NaEuAsS4 in Ama2 by r2SCAN (remark: may be too low, without LO-TO splitting) → highest phonon frequency 410 cm-1